According to r2SCAN+rVV10, In2Sn2Te5 (C2/m) has an enthalpy of formation of -0.3 eV atom⁻¹.
At the r2SCAN+rVV10 level, orthorhombic Cs2Li4SbAs (Pmm2, orthorhombic) shows an enthalpy of formation of -0.7 eV atom⁻¹.
According to r²SCAN, orthorhombic Zr5Zn3 (Cmmm, orthorhombic) has an enthalpy of formation of -0.2 eV atom⁻¹.
At the r2SCAN+rVV10 level, monoclinic Sr6Bi2SbN (P21/c, monoclinic) shows an enthalpy of formation of -1.0 eV atom⁻¹.
According to r²SCAN, orthorhombic LaRh2Ge (Cmcm, orthorhombic) has an enthalpy of formation of -0.9 eV atom⁻¹.
At the r2SCAN+rVV10 level, monoclinic K4Ba2SnP4 (Cc, monoclinic) shows an enthalpy of formation of -0.8 eV atom⁻¹.
According to r2SCAN+U, cubic Sr2TaMoO6 (Fm-3m, cubic) has an enthalpy of formation of -3.1 eV atom⁻¹.
At the r2SCAN+rVV10 level, monoclinic Ba6PtP2 (C2/m, monoclinic) shows an enthalpy of formation of -0.9 eV atom⁻¹.